TeSeO4 in C2221 by MACE-MPA-0 (machine-learned potential) (remark: doubtful: the cell and its end members may not have kept one structure) → energy relative to the composition-weighted average of TeO2 and SeO2 in their P41212 forms 6.797 meV per atom